When a (0 1 0) slab of CuGe2P3 (#9) (thickness t = 11.3 Å) is calculated with r²SCAN, the surface energy is 0.89 J/m².

We ran r2SCAN+rVV10 on a sheet of TiMnS4 (P2/m) (1 layer) and found that its electron affinity is 5.78 eV.

When an ultrathin sheet of As2O3 (#5) (3-layer stack) is calculated with HSE06+D3, the calculated band gap is 4.85 eV. Measurements on bulk As2O3 (phase not stated) find a band gap of 4.0 eV (approximate value).

We ran BEEF-vdW on Si4Ge3Sn (Cmm2) and found that its calculated gap between filled and empty levels is 0.196 eV.